DFT results

monoclinic Mg5Rh (C2/m) / r2SCAN meta-GGA / C11 89.7 GPa / C12 33.6 GPa / C13 20.4 GPa / C22 111 GPa / C23 44.5 GPa / C33 78.1 GPa